Simulation summary

Q: What does vdW-DF3-opt1 give for Rb<sub>2</sub>KPdCl<sub>4</sub>F<sub>2</sub> [C2/m] (remark: doubtful: the cell and its end members may not have kept one structure)?
A: The energy of mixing from Rb2KPdF6 and Rb2KPdCl6 in the I4/m structure is -9.085 meV/atom.